First-principles data

The (10-10) surface of wurtzite ZnTe (P63mc) (3.7 Å film) was studied in MACE-MPA-0+D3(BJ) (machine-learned potential), where its surface energy equals 0.3 J m⁻². Measurements on ZnTe (F-43m) find a surface energy of 0.56 J/m² ((110) face, fracture energy, fracture experiments).

alpha-cristobalite silica(001) surface (No. 92) (6.8 Å film) was studied in LDA, where its surface energy equals 2.3 J m⁻². Experiment gives SiO2 (amorphous) a mean surface energy of 0.27 J/m² (surface enthalpy).

The (11-20) surface of WTi3C4 (R-3m) (4.6 Å film) was studied in GGA-PBE, where its surface energy equals 3.4 J m⁻².

The (0001) surface of AuAg3 (P63/mmc) (7.0 Å film) was studied in EAM (force field), where its surface energy equals 0.9 J m⁻².

Within GGA-PBEsol, L21 VCo₂Al(110) surface (6.0 Å film) is found to have a surface energy of 2.4 J m⁻².

Within PW91, NaCl-type silver chloride(110) surface (9.6 Å film) (remark: doubtful: it includes the strain energy of another functional's geometry) is found to have a surface energy of 0.3 J m⁻².

Within LDA, tetragonal ditantalum silicide(101) surface (No. 140) (9.8 Å film) (remark: doubtful: it includes the strain energy of another functional's geometry) is found to have a surface energy of 3.1 J m⁻².

monoclinic ordered Ta₀.₅Nb₀.₅P₂(010) surface (No. 8) (9.7 Å film) was studied in revTPSS (remark: doubtful: it includes the strain energy of another functional's geometry), where its surface energy equals 2.1 J m⁻².

Within GGA-PBEsol, monoclinic ordered W₀.₅Mo₀.₅Si₂(100) surface (No. 12) (15.6 Å film) is found to have a surface energy of 2.7 J m⁻².

monoclinic Ge₅C₃(010) surface (No. 8) (6.7 Å film) was studied in rev-vdW-DF2 (remark: doubtful: it includes the strain energy of another functional's geometry), where its surface energy equals 0.4 J m⁻².

The (001) surface of In (I4/mmm) (4.3 Å film) was studied in MACE-MPA-0 (machine-learned potential) (remark: doubtful), where its surface energy equals 0.4 J m⁻². Experiment gives In (I4/mmm) a mean surface energy of 0.674 J/m² (high temperature, near melting point).

Within r²SCAN, the (100) surface of MoPtNi (Imm2) (6.7 Å film) (remark: doubtful: it includes the strain energy of another functional's geometry) is found to have a surface energy of 2.7 J m⁻².

Within PET-MAD-S 1.6 (machine-learned potential), orthorhombic copper gallium sulfide(100) surface (No. 31) (3.8 Å film) is found to have a surface energy of 0.4 J m⁻².

orthorhombic Pb₃S₂Se(100) surface (No. 44) (8.6 Å film) was studied in WC (remark: doubtful: it includes the strain energy of another functional's geometry), where its surface energy equals 0.4 J m⁻².

Within r²SCAN, the (010) surface of Zr3WRu2Si3 (Amm2) (11.9 Å film) (remark: doubtful: it includes the strain energy of another functional's geometry) is found to have a surface energy of 2.6 J m⁻².

The (0001) surface of α-B (R-3m) (12.5 Å film) was studied in TPSS (remark: doubtful: it includes the strain energy of another functional's geometry), where its surface energy equals 3.6 J m⁻².